Calculated properties

* ZrGe₂N₄ (R3m, No. 160), Sn on the Ge site (Sn_Ge) (3-fold site), 1 in every 8 substituted: HSE06 (remark: doubtful: it includes the strain energy of another functional's geometry) ΔE_sub 0.26 eV
* In2Ga2SeTe3 (P3m1), Pb substituting for In (site 1 of 2), 1 in 8: LDA (remark: doubtful: it includes the strain energy of another functional's geometry) ΔE_sub 1.01 eV
* Al₂Zn₂Ce (I4/mmm, No. 139), Cd on the Zn site (Cd_Zn), 1 in every 10 substituted: PBEsol ΔE_sub 0.58 eV
* Al₄W (Cm, No. 8), Sn on the W site (Sn_W) (11-fold site), 1 in every 6 substituted: r²SCAN ΔE_sub 2.58 eV
* InSeS (P2₁/c, No. 14), Hg on the In site (Hg_In), 1 in every 8 substituted: AM05 (remark: doubtful: it includes the strain energy of another functional's geometry) ΔE_sub 1.77 eV
* Zr₆NO (R32, No. 155), C on the O site (C_O), 1 in every 4 substituted: r2SCAN+D3(BJ)-ATM (remark: doubtful: a label or description may not fit the structure that was computed) ΔE_sub 4.21 eV
* Al₁₂W (Im3̄, No. 204), Pb on the Al site (Pb_Al), 1 in every 24 substituted: PBEsol (remark: doubtful) ΔE_sub 1.20 eV
* Zn₅BeS₃Se₃ (Cm, No. 8), As on the S site (As_S) (site 2 of 3), 1 in every 9 substituted: r²SCAN ΔE_sub 2.62 eV
* Mo4Cr3 (I4/mmm), Sb substituting for Cr (8-fold site), 1 in 15: PET-OMat-S (machine-learned potential) ΔE_sub 1.38 eV
* GaCa₅Ge₂ (I4/mcm, No. 140), Sn on the Ga site (Sn_Ga), 1 in every 4 substituted: PBEsol ΔE_sub -1.19 eV
* rock-salt zirconium(IV) carbide (Fm3̄m, No. 225), Mn on the Zr site (Mn_Zr), 1 in every 16 substituted: PBEsol ΔE_sub 3.89 eV
* K2NbSnO6 (Fm-3m), Bi substituting for Nb, 1 in 4: HSE06 (remark: doubtful: it includes the strain energy of another functional's geometry) ΔE_sub 8.33 eV
* Sn₃Pd₄LaBa₂ (C222, No. 21), Cs on the Ba site (Cs_Ba), 1 in every 6 substituted: r2SCAN+SOC (remark: doubtful: it includes the strain energy of another functional's geometry) ΔE_sub 1.90 eV
* Zn₂CdSeTe₂ (Cm, No. 8), As on the Te site (As_Te) (next to 2 Cd and 2 Zn), 1 in every 12 substituted: r2SCAN+D4+SOC (remark: doubtful: it includes the strain energy of another functional's geometry) ΔE_sub 1.22 eV
* MoAl5 (P6322), In substituting for Al (site 2 of 3), 1 in 30: TM (remark: doubtful: it includes the strain energy of another functional's geometry) ΔE_sub 1.02 eV
* BiAgF₄ (I4₁md, No. 109), Sn on the Bi site (Sn_Bi), 1 in every 4 substituted: r2SCAN+rVV10 ΔE_sub 0.43 eV
* ordered GaTe₀.₁₂₅Se₀.₃₇₅S₀.₅ (P1, No. 1), P on the Se site (P_Se) (site 2 of 3), 1 in every 6 substituted: LDA (remark: doubtful: it includes the strain energy of another functional's geometry) ΔE_sub 1.45 eV
* iridium monoboride (P6₃/mmc, No. 194), O on the B site (O_B), 1 in every 16 substituted: PBEsol ΔE_sub 1.90 eV
* AgYSSe (P2₁, No. 4), As on the Se site (As_Se), 1 in every 8 substituted: r²SCAN ΔE_sub 2.26 eV
* V (Im-3m), Sb substituting for V, 1 in 32: r2SCAN+SOC ΔE_sub -0.87 eV
* Hf₃Ge₂ (P4/mbm, No. 127), Ti on the Ge site (Ti_Ge), 1 in every 12 substituted: PBEsol ΔE_sub 2.70 eV
* BaZrAs2O8 (P-3), Sn substituting for As, 1 in 6: PBEsol ΔE_sub 2.24 eV
* β-tungsten silicide, Pt on the W site (Pt_W), 1 in every 9 substituted: MS-B86bl (remark: doubtful: it includes the strain energy of another functional's geometry) ΔE_sub 1.85 eV
* VNbO₅ (Pnma, No. 62), Zr on the vanadium site (Zr_V), 1 in every 4 substituted: vdW-DF-C09 (remark: doubtful: it includes the strain energy of another functional's geometry) ΔE_sub 0.60 eV